{"compound": "gaseous TiCpF3", "system": "name: (cyclopentadienyl)trifluorotitanium", "method": "binary-encounter-Bethe (BEB) theory on G0W0 levels//ωB97X-D3(BJ)", "remark": "not checked against measurements", "total ionisation cross section σ_ion for 100 eV electrons [Å²]": 17.4, "total ionisation cross section σ_ion for 200 eV electrons [Å²]": 14.8, "total ionisation cross section σ_ion for 500 eV electrons [Å²]": 9.24, "total ionisation cross section σ_ion for 1000 eV electrons [Å²]": 5.75}
{"compound": "gaseous NbF5(C2H4)", "system": "name: (ethylene)pentafluoroniobium", "method": "binary-encounter-Bethe (BEB) theory on G0W0 levels//ωB97X-D3(BJ)", "remark": "not checked against measurements", "total ionisation cross section σ_ion for 100 eV electrons [Å²]": 14.7, "total ionisation cross section σ_ion for 200 eV electrons [Å²]": 13.0, "total ionisation cross section σ_ion for 500 eV electrons [Å²]": 8.40, "total ionisation cross section σ_ion for 1000 eV electrons [Å²]": 5.30}
{"compound": "gaseous CF2BrI", "system": "name: bromodifluoroiodomethane", "method": "binary-encounter-Bethe (BEB) theory on G0W0 levels//ωB97X-D3(BJ)", "remark": "not checked against measurements", "total ionisation cross section σ_ion for 100 eV electrons [Å²]": 12.3, "total ionisation cross section σ_ion for 200 eV electrons [Å²]": 9.81, "total ionisation cross section σ_ion for 500 eV electrons [Å²]": 5.83, "total ionisation cross section σ_ion for 1000 eV electrons [Å²]": 3.56}
{"compound": "gaseous SbO2", "system": "name: antimony dioxide", "method": "binary-encounter-Bethe (BEB) theory on Hartree-Fock orbitals with an ωB97M-V threshold", "remark": "not checked against measurements", "total ionisation cross section σ_ion for 100 eV electrons [Å²]": 6.93, "total ionisation cross section σ_ion for 200 eV electrons [Å²]": 5.62, "total ionisation cross section σ_ion for 500 eV electrons [Å²]": 3.37, "total ionisation cross section σ_ion for 1000 eV electrons [Å²]": 2.06}
{"compound": "gaseous ScCl2(OSiMe3)", "system": "name: dichloro(trimethylsiloxo)scandium", "method": "binary-encounter-Bethe (BEB) theory on G0W0 levels//ωB97X-D3(BJ)", "remark": "not checked against measurements", "total ionisation cross section σ_ion for 100 eV electrons [Å²]": 23.8, "total ionisation cross section σ_ion for 200 eV electrons [Å²]": 18.6, "total ionisation cross section σ_ion for 500 eV electrons [Å²]": 10.8, "total ionisation cross section σ_ion for 1000 eV electrons [Å²]": 6.53}
{"compound": "gaseous SiMe3(O2CH)", "system": "name: (formato)trimethylsilane", "method": "binary-encounter-Bethe (BEB) theory on G0W0 levels//ωB97X-D3(BJ)", "remark": "not checked against measurements", "total ionisation cross section σ_ion for 100 eV electrons [Å²]": 17.2, "total ionisation cross section σ_ion for 200 eV electrons [Å²]": 13.8, "total ionisation cross section σ_ion for 500 eV electrons [Å²]": 8.21, "total ionisation cross section σ_ion for 1000 eV electrons [Å²]": 4.99}
{"compound": "gaseous GeF3I", "system": "name: trifluoroiodogermane", "method": "binary-encounter-Bethe (BEB) theory on G0W0 levels//ωB97X-D3(BJ)", "remark": "not checked against measurements", "total ionisation cross section σ_ion for 100 eV electrons [Å²]": 10.3, "total ionisation cross section σ_ion for 200 eV electrons [Å²]": 8.58, "total ionisation cross section σ_ion for 500 eV electrons [Å²]": 5.30, "total ionisation cross section σ_ion for 1000 eV electrons [Å²]": 3.29}